Simulation summary

Crystal, Space group, System, experiment, Functional, Result
lithium iodide, P6_3mc, -, "LiI (NaCl structure, Fm-3m): shear modulus = 10.89 GPa (polycrystal, 298 K, Voigt-Reuss-Hill average of single-crystal constants, from single-crystal elastic constants), Young's modulus = 27.45 GPa (polycrystal, 298 K, Voigt-Reuss-Hill average of single-crystal constants, from single-crystal elastic constants)", r²SCAN+rVV10, shear modulus G 5 GPa; elastic modulus (E) 15 GPa
niobium germanide Nb5Ge, Cmmm, (131) surface, -, LDA, work function 4.73 eV
zinc tantalum nitride Zn2TaN3, Cmc2_1, -, -, r²SCAN+rVV10, formation energy per atom -0.72 eV atom⁻¹
intermetallic In5Sn2Bi5, C2/m, (001) surface, -, r²SCAN+rVV10, E_surf 0.49 J/m2